HSE06 predicts that N on O's site in amorphous In-Ga oxide (In:Ga = 1:5) (at an O site originally bonded to Ga at 1.87 Å, Ga at 1.89 Å, In at 2.13 Å) (remark: a learned potential made the glass; not checked against measurements, and a related check on crystals missed; one site in one model) has a reaction energy for filling the oxygen vacancy with ½N₂ (charge state 0 → -1, Fermi level at the CBM, negative if favorable) of -0.77 eV. HSE06 (relaxed in HSE06) gives nitrogen incorporated in place of oxygen in the amorphous InGaZnO₄ network (oxygen site, nearest neighbors in the defect-free cell: Ga 1.89 Å, Zn 2.07 Å, In 2.13 Å, Zn 2.15 Å) (remark: a learned potential made the glass; not checked against measurements, and a related check on crystals missed; one site in one model) a reaction energy for filling the oxygen vacancy with ½N₂ (charge state 0 → -1, Fermi level at the CBM, negative if favorable) of 0.68 eV. HSE06 (relaxed in HSE06) gives nitrogen substituting for oxygen in amorphous gallium zinc oxide with Ga:Zn = 5:1 (O site originally coordinated by two Ga at 1.90 and 1.92 Å and two Zn at 2.01 and 2.12 Å) (remark: a learned potential made the glass; not checked against measurements, and a related check on crystals missed; one site in one model) a reaction energy for filling the oxygen vacancy with ½N₂ (charge state 0 → -1, Fermi level at the CBM, negative if favorable) of -0.76 eV and a reaction energy for filling the oxygen vacancy with ½N₂ (charge state +2 → -1, Fermi level at the CBM, negative if favorable) of -2.49 eV. DD-PBE0 predicts that Cl on O's site in amorphous Ga2O3 (mean over sites) (remark: a learned potential made the glass; not checked against measurements) has a reaction energy for filling the oxygen vacancy with ½Cl₂ (charge state 0 → +1, Fermi level at the CBM, negative if favorable) of 0.12 eV and a reaction energy for filling the oxygen vacancy with ½Cl₂ (charge state +2 → +1, Fermi level at the CBM, negative if favorable) of -2.85 eV. DD-PBE0 gives the O-site Cl dopant in amorphous InGaZnO (In/Ga/Zn = 3/1/1) (O site originally coordinated by four In atoms at 2.10, 2.18, 2.23 and 2.40 Å) (remark: a learned potential made the glass; not checked against measurements; one site in one model) a reaction energy for filling the oxygen vacancy with ½Cl₂ (charge state 0 → +1, Fermi level at the CBM, negative if favorable) of -2.28 eV and a reaction energy for filling the oxygen vacancy with ½Cl₂ (charge state +2 → +1, Fermi level at the CBM, negative if favorable) of -2.48 eV. DD-PBE0 gives the O-site N dopant in amorphous InGaZnO (In/Ga/Zn = 1/1/2) (at the oxygen site bound to gallium at 1.79 and 1.85 Å and to zinc at 1.94 Å before defect formation) (remark: a learned potential made the glass; not checked against measurements, and a related check on crystals missed; one site in one model) a reaction energy for filling the oxygen vacancy with ½N₂ (charge state 0 → -1, Fermi level at the CBM, negative if favorable) of -0.20 eV and a reaction energy for filling the oxygen vacancy with ½N₂ (charge state +2 → -1, Fermi level at the CBM, negative if favorable) of -1.15 eV. r²SCAN gives nitrogen substituting for oxygen in amorphous indium zinc oxide with In:Zn = 1:3 (averaged across sites) (remark: a learned potential made the glass; not checked against measurements, and a related check on crystals missed; the sites that gave a value needn't be typical) a reaction energy for filling the oxygen vacancy with ½N₂ (charge state 0 → -1, Fermi level at the CBM, negative if favorable) of 0.60 eV and a reaction energy for filling the oxygen vacancy with ½N₂ (charge state +2 → -1, Fermi level at the CBM, negative if favorable) of 1.42 eV. HISS gives the O-site N dopant in amorphous InGaZnO (In/Ga/Zn = 2/1/3) (O site originally coordinated by two Zn at 1.98 and 2.02 Å and two In at 2.07 and 2.23 Å) (remark: a learned potential made the glass; not checked against measurements, and a related check on crystals missed; one site in one model) a reaction energy for filling the oxygen vacancy with ½N₂ (charge state 0 → -1, Fermi level at the CBM, negative if favorable) of 0.11 eV and a reaction energy for filling the oxygen vacancy with ½N₂ (charge state +2 → -1, Fermi level at the CBM, negative if favorable) of -1.80 eV. DD-PBE0 predicts that chlorine substituting for oxygen in amorphous indium zinc oxide with In:Zn = 1:1 (O site with d(O–Zn) = 1.97 Å and d(O–In) = 2.17, 2.17, 2.22 Å in the defect-free cell) (remark: a learned potential made the glass; not checked against measurements; one site in one model) has a reaction energy for filling the oxygen vacancy with ½Cl₂ (charge state 0 → +1, Fermi level at the CBM, negative if favorable) of -1.97 eV and a reaction energy for filling the oxygen vacancy with ½Cl₂ (charge state +2 → +1, Fermi level at the CBM, negative if favorable) of -1.91 eV. DD-PBE0 gives F on O's site in amorphous In-Ga-Zn oxide (In:Ga:Zn = 4:2:3) (at an O site originally bonded to Zn at 2.08 Å, In at 2.11 Å, In at 2.18 Å, In at 2.21 Å) (remark: a learned potential made the glass; not checked against measurements; one site in one model) a reaction energy for filling the oxygen vacancy with ½F₂ (charge state 0 → +1, Fermi level at the CBM, negative if favorable) of -4.45 eV and a reaction energy for filling the oxygen vacancy with ½F₂ (charge state +2 → +1, Fermi level at the CBM, negative if favorable) of -4.99 eV. HISS gives nitrogen substituting for oxygen in amorphous indium zinc oxide with In:Zn = 1:5 (O site originally coordinated by four Zn atoms at 1.96, 1.99, 2.01 and 2.09 Å) (remark: a learned potential made the glass; not checked against measurements, and a related check on crystals missed; one site in one model) a reaction energy for filling the oxygen vacancy with ½N₂ (charge state 0 → -1, Fermi level at the CBM, negative if favorable) of -0.05 eV and a reaction energy for filling the oxygen vacancy with ½N₂ (charge state +2 → -1, Fermi level at the CBM, negative if favorable) of -0.02 eV. HSE06 predicts that fluorine incorporated in place of oxygen in the amorphous In₂O₃ network (O site originally coordinated by four In atoms at 2.12, 2.13, 2.26 and 2.36 Å) (remark: a learned potential made the glass; not checked against measurements; one site in one model) has a reaction energy for filling the oxygen vacancy with ½F₂ (charge state 0 → +1, Fermi level at the CBM, negative if favorable) of -4.66 eV and a reaction energy for filling the oxygen vacancy with ½F₂ (charge state +2 → +1, Fermi level at the CBM, negative if favorable) of -4.21 eV. HSE06 (relaxed in HSE06) gives fluorine substituting for oxygen in amorphous indium zinc oxide with In:Zn = 5:1 (O site with d(O–Zn) = 2.07 Å and d(O–In) = 2.16, 2.19, 2.33 Å in the defect-free cell) (remark: a learned potential made the glass; not checked against measurements; one site in one model) a reaction energy for filling the oxygen vacancy with ½F₂ (charge state 0 → +1, Fermi level at the CBM, negative if favorable) of -4.92 eV and a reaction energy for filling the oxygen vacancy with ½F₂ (charge state +2 → +1, Fermi level at the CBM, negative if favorable) of -3.30 eV. HISS gives Cl on O's site in amorphous In-Ga-Zn oxide (In:Ga:Zn = 10:1:1) (at an O site originally bonded to In at 2.01 Å, In at 2.12 Å, In at 2.14 Å) (remark: a learned potential made the glass; not checked against measurements; one site in one model) a reaction energy for filling the oxygen vacancy with ½Cl₂ (charge state 0 → +1, Fermi level at the CBM, negative if favorable) of -1.39 eV and a reaction energy for filling the oxygen vacancy with ½Cl₂ (charge state +2 → +1, Fermi level at the CBM, negative if favorable) of -2.43 eV. r²SCAN predicts that the O-site Cl dopant in amorphous InGaZnO (In/Ga/Zn = 3/2/1) (O site coordinated by one Ga (1.88 Å), one Zn (1.98 Å) and two In (2.36, 2.58 Å) in the pristine host) (remark: a learned potential made the glass; not checked against measurements; one site in one model) has a reaction energy for filling the oxygen vacancy with ½Cl₂ (charge state 0 → +1, Fermi level at the CBM, negative if favorable) of -3.22 eV and a reaction energy for filling the oxygen vacancy with ½Cl₂ (charge state +2 → +1, Fermi level at the CBM, negative if favorable) of -2.88 eV. HSE06 gives the O-site Cl dopant in amorphous InGaZnO (In/Ga/Zn = 2/1/2) (averaged across sites) (remark: a learned potential made the glass; not checked against measurements) a reaction energy for filling the oxygen vacancy with ½Cl₂ (charge state 0 → +1, Fermi level at the CBM, negative if favorable) of -1.61 eV and a reaction energy for filling the oxygen vacancy with ½Cl₂ (charge state +2 → +1, Fermi level at the CBM, negative if favorable) of -1.84 eV. HSE06 (relaxed in HSE06) gives nitrogen substituting for oxygen in amorphous gallium zinc oxide with Ga:Zn = 1:5 (at the oxygen site bound to zinc at 1.88 and 1.90 Å and to gallium at 1.98 Å before defect formation) (remark: a learned potential made the glass; not checked against measurements, and a related check on crystals missed; one site in one model; includes a lasting rearrangement of the glass) a reaction energy for filling the oxygen vacancy with ½N₂ (charge state 0 → -1, Fermi level at the CBM, negative if favorable) of 1.17 eV and a reaction energy for filling the oxygen vacancy with ½N₂ (charge state +2 → -1, Fermi level at the CBM, negative if favorable) of 0.44 eV. HSE06 (relaxed in HSE06) gives Cl on O's site in amorphous Ga-Zn oxide (Ga:Zn = 1:2) (at an O site originally bonded to Zn at 1.90 Å, Zn at 1.92 Å, Zn at 1.95 Å, Zn at 2.04 Å) (remark: a learned potential made the glass; not checked against measurements; one site in one model; includes a lasting rearrangement of the glass) a reaction energy for filling the oxygen vacancy with ½Cl₂ (charge state 0 → +1, Fermi level at the CBM, negative if favorable) of -1.41 eV and a reaction energy for filling the oxygen vacancy with ½Cl₂ (charge state +2 → +1, Fermi level at the CBM, negative if favorable) of -2.23 eV. HSE06 (relaxed in HSE06) gives F on O's site in amorphous In-Ga oxide (In:Ga = 3:1) (at an O site originally bonded to Ga at 1.84 Å, Ga at 1.88 Å, In at 2.18 Å) (remark: a learned potential made the glass; not checked against measurements; one site in one model) a reaction energy for filling the oxygen vacancy with ½F₂ (charge state 0 → +1, Fermi level at the CBM, negative if favorable) of -4.42 eV and a reaction energy for filling the oxygen vacancy with ½F₂ (charge state +2 → +1, Fermi level at the CBM, negative if favorable) of -4.23 eV. r²SCAN gives chlorine substituting for oxygen in amorphous indium gallium oxide with In:Ga = 1:2 (O site originally coordinated by four Ga atoms at 1.88, 1.94, 2.03 and 2.07 Å) (remark: a learned potential made the glass; not checked against measurements; one site in one model; includes a lasting rearrangement of the glass) a reaction energy for filling the oxygen vacancy with ½Cl₂ (charge state 0 → +1, Fermi level at the CBM, negative if favorable) of -0.76 eV and a reaction energy for filling the oxygen vacancy with ½Cl₂ (charge state +2 → +1, Fermi level at the CBM, negative if favorable) of -0.81 eV. r²SCAN gives nitrogen substituting for oxygen in amorphous gallium zinc oxide with Ga:Zn = 2:1 (O site originally coordinated by two Ga at 1.85 and 2.03 Å and two Zn at 2.12 and 2.15 Å) (remark: a learned potential made the glass; not checked against measurements, and a related check on crystals missed; one site in one model) a reaction energy for filling the oxygen vacancy with ½N₂ (charge state 0 → -1, Fermi level at the CBM, negative if favorable) of -0.38 eV and a reaction energy for filling the oxygen vacancy with ½N₂ (charge state +2 → -1, Fermi level at the CBM, negative if favorable) of -0.59 eV. r²SCAN gives chlorine substituting for oxygen in amorphous indium zinc oxide with In:Zn = 2:1 (at an O site originally bonded to Zn at 1.87 Å, In at 2.04 Å, Zn at 2.05 Å) (remark: a learned potential made the glass; not checked against measurements; one site in one model) a reaction energy for filling the oxygen vacancy with ½Cl₂ (charge state 0 → +1, Fermi level at the CBM, negative if favorable) of -2.31 eV and a reaction energy for filling the oxygen vacancy with ½Cl₂ (charge state +2 → +1, Fermi level at the CBM, negative if favorable) of -2.68 eV. HSE06 predicts that F on O's site in amorphous Ga-Zn oxide (Ga:Zn = 1:1) (at an O site originally bonded to Ga at 1.80 Å, Zn at 1.85 Å, Zn at 1.96 Å) (remark: a learned potential made the glass; not checked against measurements; one site in one model; includes a lasting rearrangement of the glass) has a reaction energy for filling the oxygen vacancy with ½F₂ (charge state 0 → +1, Fermi level at the CBM, negative if favorable) of -3.27 eV and a reaction energy for filling the oxygen vacancy with ½F₂ (charge state +2 → +1, Fermi level at the CBM, negative if favorable) of -4.89 eV. r²SCAN gives fluorine substituting for oxygen in amorphous indium gallium oxide with In:Ga = 1:1 (at an O site originally bonded to Ga at 1.82 Å, In at 2.03 Å, Ga at 2.11 Å) (remark: a learned potential made the glass; not checked against measurements; one site in one model) a reaction energy for filling the oxygen vacancy with ½F₂ (charge state 0 → +1, Fermi level at the CBM, negative if favorable) of -4.04 eV and a reaction energy for filling the oxygen vacancy with ½F₂ (charge state +2 → +1, Fermi level at the CBM, negative if favorable) of -5.26 eV.